Computed values

methylated a-SiO<sub>2</sub> (SiOCH model) with 2.8 Si-CH<sub>3</sub> and 1.4 OH per nm², reaction O-H* + NiCp2 → O-Ni(C5H5)* + CpH (NiCp2 = bis(cyclopentadienyl)nickel) at a full inhibitor layer of (dimethylamino)trimethylsilane (bound by SiMe3(NMe2) + H* → SiC3H9* + C2H7N; 0.7 per nm²), slab cell with a surface area of 1.45 nm² by r2SCAN+rVV10 (remark: one patch of a glass that a learned potential made; the slab may have a lower form) → Bader charge of the reacting O atom at the transition state -1.44 e, Bader charge of the reacting H atom at the transition state 0.45 e, Bader charge of the reacting Ni atom at the transition state 0.84 e, Bader charge of the reacting C atom at the transition state -0.18 e
aminated (001) surface of monoclinic HfO<sub>2</sub> with bridging NH<sub>2</sub> and OH densities of 3.8 and 3.8 nm⁻², respectively, reaction O-H* + Ru(tmm)(CO)3 → O-Ru(CO)3(tmm·H)* (Ru(tmm)(CO)3 = tricarbonyl(trimethylenemethane)ruthenium), slab cell with a surface area of 1.06 nm² by r2SCAN+rVV10 (remark: the slab has a lower form) → length of the new H-C bond in the product 1.10 Å, length of the new Ru-O bond in the product 2.13 Å
clean (110) facet of W, reaction MoO2Cl2 → MoOCl2* + O* at a full inhibitor layer of ethanol (bound by EtOH → C2H5O* + ½ H2; 6.7 per nm²), less one molecule per cell,, slab cell with a surface area of 1.48 nm² by optB88-vdW//r2SCAN+rVV10 (remark: not checked against measurements; other bonds change too; the reference layer relaxed to a lower form) → reaction energy (from the separated reactants to the adsorbed products) -3.45 eV
clean TiN(100) surface, reaction [C11H19O2]* + Ru(tmm)(CO)3 → [C11H19O2]Ru(tmm)(CO)2* + CO (Ru(tmm)(CO)3 = tricarbonyl(trimethylenemethane)ruthenium) at a full inhibitor layer of 2,2,6,6-tetramethyl-3,5-heptanedione (enol) (bound by Hthd → C11H19O2* + ½ H2; 1.7 per nm²), less one molecule per cell,, A = 1.78 nm², P = 10 Pa by transition-state theory on r2SCAN+rVV10 (remark: not checked against measurements; a lower path may exist; a structure isn't fully relaxed; from a constrained structure, not a true saddle; its electronic state is in doubt; the final products' energy is unknown; with estimated vibrations) → log10 of the net rate per site in s⁻¹, ignoring competing reactions (150 °C) -34.3, log10 of the net rate per site in s⁻¹, ignoring competing reactions (250 °C) -26.3, log10 of the net rate per site in s⁻¹, ignoring competing reactions (350 °C) -22.4